Calculated properties

Q: What does r2SCAN give for an O atom (bonded to 3 In; 3.03 Å from the defect) at an O vacancy (charge +2; the missing O was bonded to 3 In; nearest metals In at 2.1 Å, In at 2.3 Å, In at 2.4 Å, In at 3.0 Å and In at 3.2 Å) in amorphous multicomponent oxide with In, Ga and Zn cations in a mole ratio of 5:1:6 (remark: not checked against measurements; a learned potential made the glass; without the cell's charged background, about 0.2 eV higher per unit of positive charge; with the core hole its sign may differ)?
A: The initial-state O 1s core-level binding energy shift relative to the O average in the defect-free film is -0.21 eV and the initial-state oxygen 1s core-electron binding energy minus that of the same atom without the defect is 0.38 eV.

Q: What does rev-vdW-DF2 give for the reaction Ir(MeCp)(cod)* + O* → Ir(MeCp)* + cyclo[CH(O)CH2CH2CHCHCH2CH2CH]* on Ir(111) precovered with 7.4 O per nm² (1.61 nm² cell, cod: 1,5-cyclooctadiene) (remark: DFT didn't follow the whole path)?
A: The TS Ir···C distance (bond cleavage) is 2.13 Å, the d_TS(C-O), forming bond is 3.10 Å, the magnitude of the imaginary frequency at the transition state in the rigid-slab approximation is 113 cm⁻¹, the net Bader charge on the adsorbate in the activated complex is 0.01 e and the zero-point energy correction to the forward activation energy is -0.04 eV.

Task: estimate the HSE06-D3(BJ)//r2SCAN+rVV10 result for the reaction N-H* + AlHMe2 → N-AlMe2* + H2 (first ligand exchange) on (0001)-oriented beta-Si3N4 with surface concentrations of 6.0 NH2/nm2 and 6.0 NH/nm2 (1.50 nm² supercell).
Answer: E_LUMO of the reacted slab vs. vacuum (any gas-phase product removed) -0.88 eV

Q: What does rev-vdW-DF2 give for O2* on Si-terminated tetragonal WSi2(112) with O* preadsorbed at 12.9 nm⁻² (surface cell area 1.24 nm²) (remark: the surface itself rearranges; the layer rearranges into a higher form than its reference, and a lower one may exist; it may split as it lands; may include a further rebuilding of the surface)?
A: The adsorbate net charge from Bader charge analysis is -1.64 e, the work function shift upon adsorption is 0.20 eV and the highest harmonic vibrational frequency of the adsorbate is 823 cm⁻¹.

Q: What does HSE06 give for Cd incorporated on the Si sublattice in 4H-silicon carbide (4H polytype, charge +1, spin 3/2, on the hexagonal site of Si, about C3v symmetry, nucleus: C with 4 Si at 1.88 to 1.89 Å, 2.88 Å from the atom with the most spin, mean of 6 alike)?
A: The smallest-magnitude principal value of the ¹³C hyperfine tensor is 1.34 MHz, the middle principal component of the carbon-13 HFC tensor (ordered by magnitude) is 1.48 MHz, the largest-magnitude principal value of the ¹³C hyperfine tensor is 8.01 MHz and the part of the ¹³C hyperfine constant a_iso due to core-electron spin polarization is -2.45 MHz.

Q: What does TASK give for gallium on the silicon site near the interface of SiO2 on polar-face Al0.25Ga0.75N (5.8 Å from the N-face Al0.25Ga0.75N (000-1) interface (interface 2) into the amorphous SiO2, bonded to 4 O) (remark: one site in one model; shallow levels aren't counted)?
A: The energetically favoured charge state with E_F at the top of the Al0.25Ga0.75N valence band is 0.00 e and the stable charge state for the Fermi level at the Al0.25Ga0.75N conduction band minimum is -1 e.

Task: estimate the rev-vdW-DF2 result for the reaction AlCl3* → AlCl2* + Cl* on Al-terminated θ-CuAl2(001) precovered with 2.2 acac per nm² (1.83 nm² cell, acac: acetylacetonate) (remark: the saddle has no imaginary mode on a rigid slab; the surface itself rearranges; counts from the reactant's rearranged layer; the top may be too high, as its layer is in a higher form than the reactant's).
Answer: TS Al···Cl distance (bond cleavage) 3.12 Å, net Bader charge on the adsorbate in the activated complex -0.66 e and zero-point energy correction to the forward activation energy 0.00 eV

Q: What does HSE06 ΔSCF on r2SCAN geometries give for an In atom (neighbours O at 2.06, 2.09, 2.14, 2.16 and 2.40 Å; nearest metal Zn at 3.26 Å; 3.02 Å from the defect) at interstitial H (charge +1; as a hydroxyl; nearest metals Zn at 2.6 Å, In at 2.7 Å, In at 3.0 Å, In at 3.0 Å and In at 3.0 Å) in amorphous multicomponent oxide with In, Ga and Zn cations in a mole ratio of 2:1:1 (remark: not checked against measurements; a learned potential made the glass; includes a lasting rearrangement of the glass; without the cell's charged background, about 0.2 eV higher per unit of positive charge)?
A: The E_B(In 3d) − ⟨E_B(In 3d, defect-free film)⟩ is 0.09 eV.

Task: estimate the r2SCAN+rVV10 result for a single Ir adatom on 1.5% biaxially tensile-strained Al(111) (remark: the adatom is metastable, as it's lower once it enters or rearranges the surface; it's partly embedded in the top layer).
Answer: place-exchange energy with a surface atom -1.807 eV

Q: What does rev-vdW-DF2 give for the band of the rock of CH3 bonded to Mo and Si (the 3rd highest in wavenumber of 3 such; one mode per cell) at the reacting site after the step SiMe3(NMe2) → SiMe3* + NMe2* on Mo(110) with no preadsorbed species (cell area 1.1 nm²) (remark: such values missed their lab check in r2SCAN+rVV10; the product may have lower forms)?
A: The ω_harm is 694 cm⁻¹.

Q: What does HSE06 give for Fe incorporated on the Ti sublattice in rutile titanium dioxide (remark: this method missed its lab check on levels)?
A: The spectral width of the emission at T = 300 K (h⁺ capture, initial q = -2) is 0.63 eV.

Q: What does DD-PBE0 on HSE06 geometries give for Ir incorporated on the Ti sublattice in tetragonal strontium titanate (charge 0, spin 1/2, about C1 symmetry, nucleus: Ti with 6 O at 1.88 to 2.03 Å, 3.91 Å from the atom with the most spin, mean of 2 alike) (remark: not checked against measurements; some of the distortion may be the host's own)?
A: The ⁴⁷Ti quadrupolar coupling constant is -6.23 MHz.

Task: estimate the r2SCAN ΔSCF on HSE06 geometries result for an In atom (bonded to 3 O at 2.08 to 2.15 Å and 1 N at 2.17 Å; bonded to the added N; 6.0 Å into the amorphous InGa3Zn2O8 from the other interface) at N on O's site with added H (charge 0; 4.9 Å into the amorphous InGa3Zn2O8 from the interface) in a stack of amorphous HfO2 film on amorphous InGa3Zn2O8 (remark: atoms' shifts narrowly missed their lab check; one small model of the interface; includes a wider rearrangement of the stack).
Answer: In 3d core-electron binding energy shift (ΔCEBE), zeroed at the interior average of the amorphous InGa3Zn2O8 film without the defect 0.04 eV

Q: What does DD-PBE0 on HSE06 geometries give for Tc incorporated on the Hf sublattice in monoclinic hafnium oxide (space group #14) (spin-1/2 center with charge -2 and roughly C1 symmetry)?
A: The integrated spin density summed over all Hf sites is 0.00 electrons, the integrated spin density summed over all O sites is 0.13 electrons and the integrated spin density summed over all Tc sites is 0.88 electrons.

Q: What does r2SCAN+rVV10 give for a shorted capacitor of tetragonal (P4mm) PbZr0.5Ti0.5O3 (001) between Au(001) electrodes (17 cation planes thick, ending in (Zr,Ti)O2, ordered alloy, fcc Au strained to fit the film, abrupt single-domain model, planes counted from the interface that the polarization points away from) (remark: not checked against measurements)?
A: The Fermi-level density of states of cation layer 13 is 0.00019 per eV per cation, the Fermi-level density of states of cation layer 14 is 0.00015 per eV per cation, the Fermi-level density of states of cation layer 15 is 0.0057 per eV per cation, the Fermi-level density of states of cation layer 16 is 0.012 per eV per cation and the Fermi-level density of states of cation layer 17 is 0.13 per eV per cation.

Task: estimate the PBEsol result for As incorporated on the N sublattice in wurtzite indium nitride (space group #186) (charge-neutral).
Answer: separation between the arsenic atom and each of its 3 nearest indium atoms 2.47 Å and distance between As and its 4th closest In neighbour 2.49 Å

Q: What does PBEsol ΔSCF on r2SCAN+rVV10 geometries give for an O atom (in CO; bonded to C; one of 2 alike) of the adsorbed product of the step W(CO)5* → W(CO)4* + CO* (earlier: W(CO)6 dissociates at its bond to CO) on bare (111)-oriented platinum surface (coverage = 0.94/nm2) (remark: its lab check passed, but had no case like this; the program warned about the relaxation's electronic state; the product may have lower forms)?
A: The O 1s core-level binding energy relative to E_F (calibrated against one experimental peak) is 530.49 eV.

Q: What does HSE06 on r2SCAN geometries give for an In atom (with a share of the trapped electrons; neighbours O at 2.10, 2.17 and 2.24 Å; nearest metal In at 2.78 Å; 3.39 Å from the defect) at an O vacancy holding one H (charge -1; as H on metal; the missing O was bonded to 3 In; nearest metals In at 1.9 Å, In at 2.0 Å, In at 3.4 Å, In at 3.5 Å and Zn at 3.5 Å) in indium zinc oxide (amorphous, 5 In per 1 Zn) (remark: such values missed their lab check, which had only other elements; a learned potential made the glass; it may ionize in a larger cell; metals trap two of the electrons, and in HSE06 such forms are almost never as stable as charge +1; the sign means little, as η is near 1)?
A: The C_Q(¹¹⁵In) is -440 MHz and the EFG tensor asymmetry is 0.95.

Task: estimate the r2SCAN+rVV10 on rescaled rev-vdW-DF2 geometries result for one Ga atom replacing an Ni atom in the topmost plane of the spin-polarized, ferromagnetic Ni(100) surface (remark: the same calculation in rev-vdW-DF2 missed its lab check on pure metals).
Answer: energy to replace one nickel atom with gallium, referred to gaseous GaH3 less 3/2 H2 and to ferromagnetic solid nickel -3.17 eV and segregation energy ΔE_seg referenced to a like site 5.2 Å beneath the surface (negative values favour this site) -0.63 eV

Task: estimate the LAK on r2SCAN geometries result for an O atom (bonded to 4 In at 2.18 to 2.23 Å) in amorphous multicomponent oxide with In, Ga and Zn cations in a mole ratio of 3:2:1 (no defects, quench #8) (remark: such values missed their lab check; a learned potential made the glass).
Answer: oxygen-17 quadrupolar coupling C_Q -1.75 MHz

Q: What does RPBE//rev-vdW-DF2 give for the splitting of CH3C* into CH3* + C* on Mo/Si mixed-terminated MoSi2(110) (tetragonal phase)?
A: The transition-state energy relative to the adsorbed reactant is 2.03 eV.

Task: estimate the binary-encounter-Bethe (BEB) theory on G0W0 levels//ωB97X-D3(BJ) result for gaseous Si(OEt)4 (name: tetraethoxysilane (TEOS)) (remark: not checked against measurements).
Answer: total electron ionization cross section at 100 eV 32.5 Å², total electron ionization cross section at 200 eV 26.4 Å², total electron ionization cross section at 500 eV 15.7 Å² and total electron ionization cross section at 1000 eV 9.58 Å²

Q: What does r2SCAN give for an O vacancy with added H and F near the interface of monoclinic HfO2(001) on amorphous SiO2 (0.2 Å from interface 1, on the monoclinic HfO2 side) (remark: one site in one model; a metastable level in HSE06; includes a wider rearrangement of the stack; the same calculation in HSE06 missed its lab check)?
A: The trap level E_t(+2/+1) above E_V of monoclinic HfO2 is 4.01 eV and the trap level E_t(-1/-2) above E_V of monoclinic HfO2 is 4.36 eV.

Q: What does harmonic transition-state theory on rev-vdW-DF2 give for the reaction Al(C2H5)* → Al* + C2H5* on Al-terminated Al3Ti(110) precovered with 10.7 C per nm² (1.4 nm² cell) (remark: this method missed its lab check on clean surfaces' barriers; the surface itself rearranges; the layer rearranges into a lower form than its reference; the layer has a lower arrangement that the search missed; may include a further rebuilding of the surface)?
A: The log10 of the reverse rate coefficient in s⁻¹ per surface site at 300 °C, for unit coverages of the reacting species is 4.3.